Calculated properties

RbMg4As3 (P4/mmm) by PET-OMAD-S+D3(BJ) (machine-learned potential) → incompressibility 32 GPa
Ba2SrRuO6 (R-3) by MACE-MPA-0 (machine-learned potential) → incompressibility 96 GPa
Ag2B2S2TeSe (C2) by MACE-MPA-0 (machine-learned potential) (remark: doubtful: it relaxed to a cell whose proportions differ from the given one's by over 8%) → incompressibility 56 GPa
TiSnSe2Te2 (P2/m) by rVV10 → incompressibility 35 GPa
TaTi5Pt2 (P-4m2), in the unit cell of TaTi5Fe2 by EAM (force field) → incompressibility 181 GPa
CaMgPH (P63mc) by MACE-MPA-0 (machine-learned potential) → incompressibility 55 GPa
AgCu3Zn4 (P4/mmm) by PET-OMat-S (machine-learned potential) → incompressibility 104 GPa
PtAgRu6 (P4/mmm) by PBEsol → incompressibility 299 GPa